DFT results

## I-AuBr
PBE+D3(BJ) results
mean electron effective mass: 0.18 m_e

## Ba1 Hf1 O6 Pb1 Zr1 (space group I-4)
PBEsol results
remark: doubtful
mean electron effective mass: 0.46 m_e